First-principles data

Crystal, Symmetry, System, Method, Remark, Result
PdRu3, Pm-3m, "(111) surface, 4.4 Å film", GGA-PBE, doubtful, density of states within about 0.2 eV of the Fermi energy 1.493 states/eV per atom
hafnium(IV) silicate, F-43m, "(110) facet, 11.7 Å thick film", GGA-PBEsol, -, electron affinity 4.68 eV